Simulation summary

We ran RPBE//r²SCAN+rVV10 on the reaction HBpin → C6H12BO2* + H* (by C-H scission; HBpin = pinacolborane) on bare Ru(0001) surface (1.01 nm² cell) (remark: not checked against measurements; other bonds change too) and found that its ΔE_r for forming the adsorbed products from the non-interacting reactants, with the surface annealed is 0.10 eV.
When the N–C complex (N_O–C_O) in monoclinic O2Zr in P21/c, No. 14 (charge +1, on the O site with 3 Zr at 2.05 to 2.16 Å) is calculated with DFT-r2SCAN (remark: such values missed their lab check), the initial-state O 1s core-level binding-energy shift relative to the perfect crystal (single atom 2.6 Å from the defect center, lower value of the 2 inequivalent sites at that distance) is 0.17 eV, the initial-state O 1s core-level binding energy shift relative to the pristine crystal for an atom 2.6 Å from the defect center (higher value of 2 inequivalent site types at that distance) is 0.34 eV, the O 1s E_B(defective) − E_B(pristine) in the initial-state picture for an atom 2.8 Å from the defect centre is 0.33 eV, the O 1s E_B(defective) − E_B(pristine) in the initial-state picture for an atom 2.9 Å from the defect centre is 0.45 eV, the O 1s E_B(defective) − E_B(pristine) in the initial-state picture for an atom 3.0 Å from the defect centre is 0.10 eV and the O 1s E_B(defective) − E_B(pristine) in the initial-state picture for an atom 3.2 Å from the defect centre is 0.15 eV.
We ran r²SCAN+rVV10 on the ligand transfer O* + SOCl2 → O-SOCl* + Cl*, which hands Cl to a top Ga atom (originally bonded to 3 O) on bare (010) face of beta-phase Ga2O3 (1.37 nm² cell) (remark: the surface is metastable, as it has a lower form) and found that its length of the newly formed Cl-Ga bond in the product is 2.35 angstrom and its length of the newly formed S-O bond in the product is 1.54 angstrom.
When CH3F/Co(0001) is calculated with RPBE//rev-vdW-DF2 (remark: the same calculation in rev-vdW-DF2 missed its lab check), the adsorbate binding energy (negative = attractive) is 0.13 eV and the reaction energy to form it from the gases CH4, HF and H2 is 1.34 eV.